First-principles data

We ran sX-LDA on trigonal AlB₂P₂Sb (#156) and found that its theoretical band gap is 0.69 eV.

We ran WC on triclinic InLi₂RbBr₅Cl (#1) (4 GPa) and found that its theoretical band gap is 2.92 eV.

We ran DFT-PBEsol on monoclinic Cs₃RbCu₂P₂ (cesium rubidium copper phosphide) (#6) and found that its theoretical band gap is 0.69 eV.

We ran rSCAN on tetragonal GeO₂ (sheared by +2.25% between the [001] and [110] axes) and found that its theoretical band gap is 2.44 eV. Experiment gives unstrained GeO2 (rutile, P42/mnm) a band gap of 4.68 eV.

We ran HSEsol+SOC on rhombohedral Mg₂In₃GaO₈ (magnesium indium gallium oxide) (#166) and found that its theoretical band gap is 3.52 eV.

When rhombohedral ScGaZnO₄ (scandium gallium zinc oxide) (#160) (under biaxial strain of -0.75% in the (0001) plane) is calculated with DFT-HSE06, the theoretical band gap is 4.20 eV.

We ran GW (G0W0@LDA) on AlN (Fm-3m) (-1% biaxial strain in the (110) plane) and found that its theoretical band gap is 6.17 eV. In the lab, unstrained AlN (2H wurtzite, P63mc) shows a band gap of 6.3 eV (direct).

When trigonal MgZnS₂ (magnesium zinc sulfide) (#156) (uniaxial strain ∥ [11̄00]: +1%) is calculated with DFT-HSE06, the theoretical band gap is 3.62 eV.

We ran r²SCAN+D3(BJ)-ATM on monoclinic RbGaCl₃ (rubidium gallium chloride) (#12) and found that its theoretical band gap is 4.42 eV.

We ran evGW0@r²SCAN on trigonal MgRbAsBr₆ (#149) and found that its theoretical band gap is 5.25 eV.

We ran DFT-HSE06 on hexagonal CaPdGe (calcium palladium germanide) (#194) and found that its theoretical band gap is 0.00 eV.

When cubic Mg₃SiO (#221) is calculated with vdW-DF2, the theoretical band gap is 0.00 eV.